Simulation summary

According to PBE0-D3(BJ), gaseous NiCl2(OMe2) has an E(BS singlet) − E(triplet) of 56.3 kJ mol⁻¹.

According to ωB97M-V//PBE0-D3(BJ), gaseous NiF2 has an E(BS singlet) − E(triplet) of 67.6 kJ mol⁻¹.

At the PBE0-D3(BJ) level, gaseous [VI4]2 (remark: a ground state's spin is unsure) shows an E(BS singlet) − E(triplet) of 0.4 kJ mol⁻¹.

At the r2SCAN-D4//PBE0-D3(BJ) level, gaseous PtF4 (remark: spin-orbit coupling is treated only roughly) shows an E(BS singlet) − E(triplet) of 18.9 kJ mol⁻¹.

At the r2SCAN-D4//PBE0-D3(BJ) level, gaseous NiCl2(tmeda) (tmeda: tetramethylethylenediamine) shows an E(BS singlet) − E(triplet) of 56.3 kJ mol⁻¹.

According to ωB97M-V//PBE0-D3(BJ), gaseous CrCl4 has an E(BS singlet) − E(triplet) of 57.2 kJ mol⁻¹.

According to ωB97M(2)//PBE0-D3(BJ), gaseous [V(SH)4]2 (remark: a ground state's spin is unsure) has an E(BS singlet) − E(triplet) of 1.1 kJ mol⁻¹.

According to ωB97M-V//PBE0-D3(BJ), gaseous TiMe2 has an E(BS singlet) − E(triplet) of 30.5 kJ mol⁻¹.

At the ωB97M-V//PBE0-D3(BJ) level, gaseous Ni(hfac)2 (hfac: hexafluoroacetylacetonato) (remark: a ground state's spin is unsure) shows an E(BS singlet) − E(triplet) of 1.9 kJ mol⁻¹.

At the r2SCAN-D4//PBE0-D3(BJ) level, gaseous IrHBr2 shows an E(BS singlet) − E(triplet) of 19.4 kJ mol⁻¹.

At the ωB97M-V//PBE0-D3(BJ) level, gaseous PtBr4 (remark: a ground state's spin is unsure) shows an E(BS singlet) − E(triplet) of 8.0 kJ mol⁻¹.

At the r2SCAN-D4//PBE0-D3(BJ) level, gaseous NbI3 shows an E(BS singlet) − E(triplet) of 21.2 kJ mol⁻¹.